{"formula": "P63/mmc Ru(10-10) on P4mm PbTiO3(100)", "xc": "r2SCAN+rVV10 with HSE06 band edges", "remark": "this method failed a lab check: a barrier's change between two metals on one substrate", "n-SBH [eV]": 0.87, "p-SBH [eV]": 1.99}
{"formula": "NbAs (101)/hexagonal MoTe2 (0001) contact", "xc": "r2SCAN+rVV10 with HSE06 band edges", "remark": "this method failed a lab check: a barrier's change between two metals on one substrate", "n-SBH [eV]": 0.30, "p-SBH [eV]": 0.91}
{"formula": "TaS2–6H-SiC (000-1) interface", "xc": "r2SCAN with HSE06 band edges", "remark": "this method failed its lab check", "n-SBH [eV]": 0.90, "p-SBH [eV]": 2.00}
{"formula": "LaS on 3C-SiC(110)", "xc": "r2SCAN with HSE06 band edges", "remark": "this method failed its lab check", "n-SBH [eV]": 0.58, "p-SBH [eV]": 1.65}
{"formula": "Pr (0001)/Sc2S3 (001) contact", "xc": "r2SCAN+rVV10 with HSE06 band edges", "remark": "this method failed a lab check: a barrier's change between two metals on one substrate; 4f levels left out", "n-SBH [eV]": 0.21, "p-SBH [eV]": 1.72}
{"formula": "substitutional P on the Si site at the ZrSi2(010)/Si(001) interface", "case": "1.69×10¹⁴ per cm²", "xc": "r2SCAN", "remark": "an idealized interface; this method failed its lab check", "n-type Schottky barrier ΦBn [eV]": 0.19, "valence-band Schottky barrier [eV]": 0.59}
{"formula": "Pnma ZrPtGe(100) on P4mm BaTiO3(100)", "xc": "r2SCAN+rVV10 with HSE06 band edges", "remark": "this method failed a lab check: a barrier's change between two metals on one substrate", "n-SBH [eV]": 0.18, "p-SBH [eV]": 3.10}
{"formula": "YPd3–Si (100) interface", "xc": "r2SCAN with HSE06 band edges", "remark": "this method failed its lab check", "n-SBH [eV]": 0.55, "p-SBH [eV]": 0.57}
{"formula": "YPt2–Ge (100) interface", "xc": "r2SCAN with HSE06 band edges", "remark": "this method failed its lab check", "n-SBH [eV]": 0.42, "p-SBH [eV]": 0.23}
{"formula": "FeNi (001)/CaWO4 (001) contact", "xc": "r2SCAN+rVV10 with HSE06 band edges", "remark": "this method failed a lab check: a barrier's change between two metals on one substrate", "n-SBH [eV]": 1.06, "p-SBH [eV]": 4.52}
{"formula": "Rh2Si–O-terminated diamond (110) interface", "xc": "r2SCAN with HSE06 band edges", "remark": "this method failed its lab check", "n-SBH [eV]": 3.46, "p-SBH [eV]": 1.84}
{"formula": "Mo2C (010)/Ba2ZrO4 (110) contact", "xc": "r2SCAN+rVV10 with HSE06 band edges", "remark": "this method failed a lab check: a barrier's change between two metals on one substrate", "n-SBH [eV]": 1.07, "p-SBH [eV]": 3.54}